When Mg on Hf's site next to Nb on Hf's site in monoclinic HfO2 (space group P21/c) (charge -2, spin 1/2, about C1 symmetry, nucleus: Hf with 7 O at 1.99 to 2.28 Å, 3.38 Å from the atom with the most spin) is calculated with PBEsol on HSE06 geometries (remark: hardly checked against measurements for such a metal; the isotropic part lacks core polarization), the isotropic ¹⁷⁷Hf hyperfine coupling a is 33.0 MHz and the axial ¹⁷⁷Hf hyperfine coupling b (A∥ = a + 2b) is 0.70 MHz.

When the etch step CH3Cl(g) → CH3 (on 1 Ge) + Cl (on 1 Si) (CH3Cl breaking its C-Cl bond) on Si0.5Ge0.5(100) p(2×2), clean, with buckled (asymmetric) dimers (1.22 nm² surface cell) is calculated with r²SCAN+rVV10 (remark: not checked against measurements; one random arrangement of the alloy), the activation barrier (from the adsorbed state) is 0.20 eV, the transition-state energy (relative to the separated reactants) is -0.45 eV, the reverse barrier is 2.36 eV and the overall barrier (largest rise from any state to a later one) is 0.20 eV.

We ran r2SCAN on Mg-doped BAs (F-43m, 3.12% of B sites substituted, 1.1×10²¹ cm⁻³) (periodically doped with neutral impurities, r2SCAN cell parameters from before doping, excluding SOC) (remark: not checked against measurements; the mass is rough, as the band is strongly mixed) and found that its band velocity relative to the undoped band's (corrected for the array's band folding, at the Fermi surface) is 0.87.

When S out-diffusion at the stepped Ir(211) surface (S areal density 1.4 nm⁻², from the energetically preferred site 2.15–4.3 Å below the surface to that in the top 2.15 Å) is calculated with BEEF-vdW on rescaled rev-vdW-DF2 geometries (remark: not checked against measurements; metastable, as a structure with a displaced host atom lies over 1 eV lower; the saddle leads to a state with a displaced host atom; not the effective barrier, as the route passes a lower minimum that would trap the atom), the energy of the saddle point relative to the starting site (without zero-point energy) is 0.17 eV.

We ran PBEsol with a finer k-mesh on r²SCAN+rVV10 geometries on a Hf0.5Zr0.5O2(001) thin-film capacitor (monoclinic P21/c phase, Ir(110) electrodes, short-circuited) (8 cation planes thick, ordered alloy, clamped to the polar phase's lattice, twofold axis a along the polar phase's long axis, fcc Ir strained to fit the film, abrupt single-domain model) (remark: the same calculation in HSE06 missed its lab check) and found that its electron barrier (mean of both interfaces) is 1.78 eV and its hole barrier (mean of both interfaces) is 2.04 eV.

We ran harmonic transition-state theory on optB88-vdW//rev-vdW-DF2 on the reaction Mo((CH3)3CN)2Cl2* → Mo(CH3C(CH2)(CH3)N)((CH3)3CN)Cl2* + H* on Mo(110) precovered with 9.1 NH per nm² (surface cell area 1.75 nm²) (remark: the same calculation in rev-vdW-DF2 missed its lab check on clean surfaces' barriers; the layer rearranges into a higher form than its reference, and a lower one may exist; the layer has a lower arrangement that the search missed; may be too fast, as any rise to the separated fragments isn't counted) and found that its log10 of the forward rate constant in s⁻¹ (200 °C) is 2.3, its log10 of the forward rate constant in s⁻¹ (300 °C) is 4.1 and its log10 of the forward rate constant in s⁻¹ (400 °C) is 5.4.

When the etch step (*N)2(*NH)Hf(NH2) + HF(g) → (*N)2(*NH)HfF + NH3(g) (HF replacing NH2; Hf in place of the reacting Si atom; the site also has a dative bond to *NH) on NH2/NH-terminated β-Si3N4(0001) (6.0 NH2/nm², 6.0 NH/nm²) (1.50 nm² surface cell) is calculated with r²SCAN+rVV10 (remark: a proton is already shared or passed in the adsorbed state), the zero-point correction to the adsorption energy before reaction is 0.15 eV.

We ran PBE0-D3(BJ)//ωB97X-D3(BJ) on the reactant complex of the gas-phase oxidative addition Ir(EtCp)(CO) + CH3CH2I → Ir(C2H5)(EtCp)I(CO) (triplet) (remark: not checked against measurements; strong spin-orbit coupling is left out) and found that its enthalpy at 298 K relative to the separated reactants is -19.9 kJ/mol.

We ran r²SCAN+rVV10 on the reaction OH* + H* → O* + H2(g) (elimination from an adsorbed fragment; the group's H leaves with the other site's H, and its O atom bonds to that site) at two neighbouring top atoms (Al-OH and Al-H) on H-passivated AlN(0001), except at the reaction site (0.75 ML H coverage, 1.00 nm² surface cell) (remark: the surface rearranged as it relaxed) and found that its H-H distance at the transition state (a bond that the reaction forms) is 0.89 Å, its O-Al distance at the transition state (a bond that the reaction forms) is 2.33 Å, its O-H distance at the transition state (a bond that the reaction breaks) is 1.46 Å, its Al-H distance at the transition state (a bond that the reaction breaks) is 1.79 Å and its lower bound on the transition state's imaginary frequency is 648 cm-1.

We ran rev-vdW-DF2 on SiH3CH3(ads) → SiH2CH3(ads) + H(ads) on Si-terminated CoSi2(111) at an EtCp precoverage of 3.4 nm⁻² (surface cell area 1.49 nm²) (remark: the layer has a lower arrangement that the search missed; the barrier may be too high, as the path starts above the reactants' lowest state) and found that its Si-H distance in the transition state (breaking bond) is 1.69 Å, its magnitude of the transition state's imaginary frequency (rigid slab) is 527 cm-1, its net Bader charge on the adsorbate in the transition state is -0.09 e and its zero-point correction to the forward barrier is -0.08 eV.

We ran PBE0-D3(BJ) on the gas-phase reaction LaCp2(OSiMe3) → LaCp2 + OSiMe3 (remark: not checked against measurements) and found that its reaction entropy at 298 K and 1 bar is 172 J/(mol K).

We ran DD-r²SCAN + one-dimensional multiphonon theory with HSE06 coupling on a missing tellurium atom (v_Te) in ZnTe (spin magnetic moments of 1 and 0 μB in charge states +1 and 0, respectively) (remark: one charge is never the lowest (negative U); one vibration describes it poorly; from an extrapolated curve; such values missed their lab check badly, and real capture can be far faster) and found that its direct multiphonon capture cross-section at 300 K (hole capture at charge 0) is 1.3e-14 cm².

When an O atom (bonded to 3 Ga at 1.86 to 2.09 Å) in amorphous In-Ga-Zn oxide (In:Ga:Zn = 2:3:1) (defect-free, quenched sample 7) is calculated with r2SCAN (remark: such values missed their lab check; a learned potential made the glass), the quadrupole coupling C_Q of ¹⁷O is 4.20 MHz and the field-gradient asymmetry η is 0.54.

When the gas-phase dissociative ionization e⁻ + VEt3(OH) → VEt3⁺ (rearranged) + OH + 2 e⁻ is calculated with B2GP-PLYP-D3(BJ)//ωB97X-D3(BJ) (remark: not checked against measurements; spin-contaminated), the thermochemical threshold energy at 0 K is 10.64 eV.

We ran r²SCAN ΔSCF on r²SCAN+rVV10 geometries on a surface Al atom (bonded to 9 Al, and to C of the adsorbate; 0.1 Å above the adsorbate-free surface's top heavy atom) beside the adsorbed product of the step CoCp(CO)2 → Co(C5H5)(CO)* + CO* on uncovered (111) face of aluminum (surface coverage 0.91 nm⁻²) (remark: its lab check passed, but had no case like this; the product may have lower forms) and found that its core-level Al 2p3/2 binding energy (from the Fermi level, calibrated to one measured line) is 72.92 eV, its core-level Al 2p3/2 binding-energy shift (relative to the substrate's own line) is 0.27 eV, its initial-state part of the Al 2p3/2 shift (relative to the substrate's own line) is 0.16 eV and its final-state (screening) part of the Al 2p3/2 shift (relative to the substrate's own line) is 0.11 eV.

We ran HSE06-D3(BJ)//r²SCAN+rVV10 on the reaction Si(tfac)* + Htfac(g) → Si(tfac)2* + H* (on O) (tfac = trifluoroacetylacetonate) at a top Si atom (originally bonded to 4 O) on amorphous SiO2 containing 1.4 free OH per nm² (1.45 nm² surface cell) (remark: not checked against measurements; a state may be metastable; another Si also takes a fifth neighbour, which the equation doesn't show; one patch of a glass that a learned potential made; the site is in a strained three-membered ring; the surface is metastable, as it has a lower form) and found that its reaction energy of the ligand's uptake is -0.76 eV.

We ran r2SCAN on a Ga atom (bonded to 5 O; 3.32 Å from the defect) at an O vacancy holding one H (charge -1; as H on metal; the missing O was bonded to 2 In and 1 Ga; nearest metals Ga at 1.7 Å, In at 1.8 Å, In at 2.2 Å, Ga at 3.1 Å and Ga at 3.4 Å) in non-crystalline In–Ga–Zn oxide with [In]:[Ga]:[Zn] = 3:2:1 (remark: such values missed their lab check; a learned potential made the glass; it may ionize in a larger cell; metals trap two of the electrons, and in HSE06 such forms are almost never as stable as charge +1) and found that its quadrupole coupling C_Q of ⁷¹Ga is 16.2 MHz and its field-gradient asymmetry η is 0.79.

We ran r2SCAN on a freestanding 3.1 nm (0001) film of Pd2Al3 (space group #164) (atomic layers: 30, termination: Al on Pd (both surfaces), as-cut outer layer spacing: 1.02 Å, temperature: 300 K, current direction: [11-20], projection: atomic spheres) and found that its share of the ballistic conductance (layer 13 from the top, Al) is 1.2 %, its share of the ballistic conductance (layer 14 from the top, Pd) is 6.9 % and its share of the ballistic conductance (layer 15 from the top, Al) is 1.3 %.

When magnesium substituting for boron (Mg_B) in hexagonal BN (at the measured lattice, charge 0, spin 1/2, about C1 symmetry, nucleus: B with 3 N at 1.43 to 1.45 Å, 1.43 Å from the atom with the most spin) is calculated with HSE06, the quadrupole coupling eQVzz/h of ¹¹B is 3.61 MHz, the field-gradient asymmetry η is 0.24, the net spin on the atom (in its Voronoi cell) is 0.006 electrons and the net s spin on the atom (in its PAW sphere) is -0.002 electrons.

We ran r²SCAN+rVV10 with HSE06 band edges on tungsten substituting for arsenic (W_As) in monoclinic As2Se3 (space group #14) (site 4e (3 × Se, mean bond length 2.43 Å)) (remark: a lower state may be missing; a charge may not be stable; a further charge may be stable) and found that its highest stable charge is 3 e and its lowest stable charge is -3 e.

We ran r²SCAN-D4//ωB97X-D3(BJ) on the gas-phase protolysis Si(CH3)3(N(CH3)2) + CH3C(O)OH → Si(CH3)3(OC(CH3)(O)) + HN(CH3)2 and found that its reaction enthalpy at 298 K is -51.2 kJ/mol.

When gold substituting for gallium (Au_Ga) in GaAs (spin magnetic moments of 1 and 0 μB in charge states -1 and -2, respectively) is calculated with r2SCAN (remark: such values missed their lab check), the relaxation energy (charge -1, from the geometry of charge -2) is 0.10 eV, the Huang Rhys factor (charge -1, from the geometry of charge -2) is 7.2, the effective phonon energy (charge -1, along the -1/-2 configuration coordinate) is 12 meV, the relaxation energy (charge -2, from the geometry of charge -1) is 0.10 eV, the Huang Rhys factor (charge -2, from the geometry of charge -1) is 7.4 and the effective phonon energy (charge -2, along the -1/-2 configuration coordinate) is 12 meV.

We ran PBEsol on HSE06 geometries on a calcium–lanthanum defect pair (Ca_Al–La_Al) in corundum (Al2O3) (charge 0, spin 1/2, about C1 symmetry, nucleus: Al with 6 O at 1.86 to 1.99 Å, 1.86 Å from the atom with the most spin) (remark: the sign means little, as η is near 1) and found that its quadrupole coupling eQVzz/h of ²⁷Al is -3.09 MHz.

We ran r2SCAN on Ru-site Au in amorphous Ru50Zr50 (unweighted average over sites) (remark: not checked against measurements; a learned potential made the glass; sites were chosen for an easy hop of the host's atom) and found that its binding energy to a neighbouring Ru vacancy (positive if they attract) is 0.07 eV and its barrier to hop into a neighbouring Ru vacancy is 0.84 eV.

When a Ga atom (bonded to 5 O at 1.83 to 2.16 Å) in Ga2O3 with an amorphous structure (quenched sample no. 5, free of defects) is calculated with HSE06 on r²SCAN geometries (remark: such values missed their lab check; a learned potential made the glass), the quadrupole coupling C_Q of ⁷¹Ga is -21.5 MHz.

When an ordered monolayer of the sulfonic acid C6H6O3S (R-SO3H → RSO3* + ½ H2, R = phenyl) on bare Rh(111) (3.22 molecules per nm², 1 per cell) is calculated with BEEF-vdW on rev-vdW-DF2 geometries (remark: this kind of calculation missed its lab check; such changes were mostly too negative), the change in work function on coating is -2.28 eV.

When C on O's site in monoclinic ZrO2 (space group P21/c) (on the O site with 3 Zr neighbours at a mean 2.09 Å, net spin 0 μB at charge +4 and 1 μB at charge +3) is calculated with HISS (remark: it has rearranged away from the named sites; from an extrapolated curve; such barriers missed their lab check, and real ones can be far lower), the classical capture barrier from the configuration-coordinate curves (electron capture at charge +4) is 0.64 eV.

When an arsenic–boron defect pair (As_N–B_Ga) in GaN (spin magnetic moments of 1 and 0 μB in charge states +1 and 0, respectively) is calculated with DD-r²SCAN, the transition level above valence band (+1/0) is 0.86 eV and the transition level below conduction band (+1/0) is 2.83 eV.

We ran r2SCAN on one additional Br atom incorporated in an amorphous TaN matrix (in one cell, at the highest saddle of the easiest endless path, with nearby atoms N 2.36, Ta 2.36, Ta 2.50, Ta 2.83, Ta 2.87 Å away) (remark: a learned potential made the glass) and found that its Bader charge of Br is -0.61 e, its rough partial volume of Br is 26.9 Å³ and its largest displacement of a host atom (one of Ta) is 1.82 Å.

We ran PBEsol on r²SCAN+rVV10 geometries on (B, H) co-doped rutile TiO2 (1 Ti-site B and 1 interstitial H in 16 f.u.) (lowest-energy config. found, stress = 0, SG P1, ideal rutile axes, a ≤ b) (remark: not checked against measurements; the rutile cell can't hold a distortion that may lower it) and found that its mean Born effective charge of O along a is -2.92 e, its mean Born effective charge of O along b is -2.90 e, its mean Born effective charge of O along c is -3.53 e, its mean Born effective charge of H along a is 1.00 e, its mean Born effective charge of H along b is 0.47 e and its mean Born effective charge of H along c is 0.71 e.

When the post-reaction complex of the ligand exchange TiHF3 + SiH4 → TiH2F2 + SiH3F in the gas phase (singlet spin state) is calculated with ωB97X-D3(BJ), the Ti-F distance (bond that the reaction breaks) is 2.17 Å, the Ti-F Mayer bond order (bond that the reaction breaks) is 0.21, the Si-H distance (bond that the reaction breaks) is 2.55 Å, the Si-H Mayer bond order (bond that the reaction breaks) is 0.07, the Ti-H distance (bond that the reaction forms) is 1.69 Å and the Ti-H Mayer bond order (bond that the reaction forms) is 0.88.

We ran r²SCAN+rVV10 on the reaction AsH3(g) → AsH2* + H* (dissociative adsorption; AsH2 goes to the In atom and H to the As atom) at a threefold atom at the trench's edge and the dimer atom that it bears (bare In and bare As) on clean β2(2×4) reconstruction of InAs(001) (2.96 nm² surface cell) and found that its As-In distance at the transition state (a bond that the reaction forms) is 2.71 Å, its H-As distance at the transition state (a bond that the reaction forms) is 1.85 Å, its As-H distance at the transition state (a bond that the reaction breaks) is 1.79 Å and its lower bound on the transition state's imaginary frequency is 808 cm-1.